DFT results

According to PBEsol on rescaled r²SCAN geometries (VASP), B on C's site at the stacking fault (4,1) on (0001) in SiC [P63mc] (4H polytype, Zhdanov numbers counted towards the Si face, charge -1, relative to its cubic site in the bulk on the polar fault's lower-energy side) (remark: not checked against measurements; uncertain by about 0.005 eV from the potential step across the fault) has a relative defect energy ΔE at a cubic (k) site 0.3 Å from the fault mid-plane towards the anion-polar face of 0.039 eV and an E_seg (cubic stacking, 2.2 Å from the fault midplane toward the cation face) of -0.055 eV.